When Ir5Y6Zn in Immm, no. 71 is calculated with r²SCAN, the Y 4d partial density of states at the Fermi level per eV per Y atom is 0.34, the Ir 5d partial density of states at the Fermi level per eV per Ir atom is 0.41 and the Zn 3d partial density of states at the Fermi level per eV per Zn atom is 0.011.
We ran r²SCAN on Mo2TiV5 in I4/mmm, no. 139 and found that its Ti 3d partial density of states at the Fermi level per eV per Ti atom is 0.74, its V 3d partial density of states at the Fermi level per eV per V atom is 1.18 and its Mo 4d partial density of states at the Fermi level per eV per Mo atom is 0.50.
When MoNiPt6 in C2/m is calculated with r²SCAN, the Mo 4d partial density of states at the Fermi level per eV per Mo atom is 0.99, the Ni 3d partial density of states at the Fermi level per eV per Ni atom is 1.03 and the Pt 5d partial density of states at the Fermi level per eV per Pt atom is 0.63.
When CaIn2Sb2 in R-3m, no. 166 is calculated with r²SCAN+rVV10, the Ca 3d partial density of states at the Fermi level per eV per Ca atom is 0.010, the In 5s partial density of states at the Fermi level per eV per In atom is 0.029, the In 5p partial density of states at the Fermi level per eV per In atom is 0.008, the Sb 5s partial density of states at the Fermi level per eV per Sb atom is 0.003 and the Sb 5p partial density of states at the Fermi level per eV per Sb atom is 0.032.
We ran r²SCAN+rVV10 on Cu2InSe4Sn in I-42m, no. 121 and found that its Cu 3d partial density of states at the Fermi level per eV per Cu atom is 0.18, its In 5s partial density of states at the Fermi level per eV per In atom is 0.023, its In 5p partial density of states at the Fermi level per eV per In atom is 0.10, its Sn 5s partial density of states at the Fermi level per eV per Sn atom is 0.64, its Sn 5p partial density of states at the Fermi level per eV per Sn atom is 0.050 and its Se 4p partial density of states at the Fermi level per eV per Se atom is 0.43.
When InNi2RhSc4 in R-3m, no. 166 is calculated with r²SCAN, the Sc 3d partial density of states at the Fermi level per eV per Sc atom is 0.27, the Ni 3d partial density of states at the Fermi level per eV per Ni atom is 0.30, the Rh 4d partial density of states at the Fermi level per eV per Rh atom is 0.15, the In 5s partial density of states at the Fermi level per eV per In atom is 0.008 and the In 5p partial density of states at the Fermi level per eV per In atom is 0.32.
When AlIr5V4 in P4/mmm, no. 123 is calculated with r²SCAN, the V 3d partial density of states at the Fermi level per eV per V atom is 0.99, the Ir 5d partial density of states at the Fermi level per eV per Ir atom is 0.32 and the Al 3p partial density of states at the Fermi level per eV per Al atom is 0.083.
We ran r²SCAN on GaYZn2 in P63/mmc, no. 194 and found that its Y 4d partial density of states at the Fermi level per eV per Y atom is 0.26, its Zn 3d partial density of states at the Fermi level per eV per Zn atom is 0.005, its Ga 4s partial density of states at the Fermi level per eV per Ga atom is 0.053 and its Ga 4p partial density of states at the Fermi level per eV per Ga atom is 0.072.
We ran r²SCAN on Pt2Ru3 in C2/m, no. 12 and found that its Ru 4d partial density of states at the Fermi level per eV per Ru atom is 1.25 and its Pt 5d partial density of states at the Fermi level per eV per Pt atom is 0.64.
We ran r²SCAN on La6RhIr3 in P21/m and found that its La 5d partial density of states at the Fermi level per eV per La atom is 0.55, its La 4f partial density of states at the Fermi level per eV per La atom is 0.051, its Rh 4d partial density of states at the Fermi level per eV per Rh atom is 0.18 and its Ir 5d partial density of states at the Fermi level per eV per Ir atom is 0.10.
When Ca2MgS4Y in P2/m, no. 10 is calculated with r²SCAN, the Ca 3d partial density of states at the Fermi level per eV per Ca atom is 0.30, the Y 4d partial density of states at the Fermi level per eV per Y atom is 0.91 and the S 3p partial density of states at the Fermi level per eV per S atom is 0.033.
We ran r²SCAN on InPdTe in F-43m, no. 216 and found that its Pd 4d partial density of states at the Fermi level per eV per Pd atom is 0.29, its In 5s partial density of states at the Fermi level per eV per In atom is 0.27, its In 5p partial density of states at the Fermi level per eV per In atom is 0.24, its Te 5s partial density of states at the Fermi level per eV per Te atom is 0.090 and its Te 5p partial density of states at the Fermi level per eV per Te atom is 0.42.
When Ca2Pd2Pt2As3 in I-4m2 is calculated with r²SCAN, the Ca 3d partial density of states at the Fermi level per eV per Ca atom is 0.18, the Pd 4d partial density of states at the Fermi level per eV per Pd atom is 0.38, the Pt 5d partial density of states at the Fermi level per eV per Pt atom is 0.30, the As 4s partial density of states at the Fermi level per eV per As atom is 0.025 and the As 4p partial density of states at the Fermi level per eV per As atom is 0.39.
When Ru2PdPt9 in P4/mmm is calculated with r²SCAN, the Ru 4d partial density of states at the Fermi level per eV per Ru atom is 1.17, the Pd 4d partial density of states at the Fermi level per eV per Pd atom is 1.14 and the Pt 5d partial density of states at the Fermi level per eV per Pt atom is 1.15.
When Ag5BiY6 in Immm, no. 71 is calculated with r²SCAN, the Y 4d partial density of states at the Fermi level per eV per Y atom is 1.02, the Ag 4d partial density of states at the Fermi level per eV per Ag atom is 0.066, the Bi 6s partial density of states at the Fermi level per eV per Bi atom is 0.014 and the Bi 6p partial density of states at the Fermi level per eV per Bi atom is 0.23.
When Ba8GeSn2 in C2/m, no. 12 is calculated with r²SCAN, the Ba 5d partial density of states at the Fermi level per eV per Ba atom is 0.40, the Sn 5s partial density of states at the Fermi level per eV per Sn atom is 0.019, the Sn 5p partial density of states at the Fermi level per eV per Sn atom is 0.15, the Ge 4s partial density of states at the Fermi level per eV per Ge atom is 0.009 and the Ge 4p partial density of states at the Fermi level per eV per Ge atom is 0.24.